Computed values

Pb2SSe (Amm2) | rev-vdW-DF2 | effective mass of electrons 0.14 m0
In₃Ga₃NAs₅ (Pm), -1.6% uniaxial strain along [001] | GGA-PBEsol | E(ε) − E(0) 2.220 meV atom⁻¹ | σ (uniaxial, tension positive) -1.888 GPa
zinc tin nitride (ZnSnN₂) (Pca2₁) | PET-OMAD-S (machine-learned potential) | ΔE_f -0.01 eV atom⁻¹
Zn₃SeTe₂ (Cmc2₁), +4.5% biaxial strain in the (001) plane | GGA-PBE | mean in-plane stress σ_∥ (positive = tensile) 3.839 GPa
Hf₃Mo₃Sn₂ (R32), +2.4% biaxial strain in the (11-20) plane, other dimensions held | r²SCAN | mean distance to the closest neighbouring atom 2.765 Å | minimum first-shell distance around Hf 2.685 Å | longest center-to-vertex distance in the Hf coordination polyhedron 3.460 Å
TiNbN₂ (P2/m), +0.8% biaxial strain in the (001) plane | DFT-LDA | lattice constant a 5.303 Å | unit-cell parameter b 3.029 Å | c lattice constant 7.324 Å | density ρ 7.148 g cm⁻³ | mean distance to the closest neighbouring atom 2.113 Å | minimum first-shell distance around Ti 2.082 Å
TiCo2Nb (P4/mmm) | GGA-PBEsol (remark: not the ground state) | density of states N(E) averaged over approximately E_F ± 0.2 eV 1.280 states/eV per atom | average Fermi velocity 2.677 10⁵ m/s | spin polarization near E_F 17.21 % | largest atomic spin magnetic moment 1.003 μ_B
K2SbNbO6 (Pm) | WC | calculated E_g (direct) 1.689 eV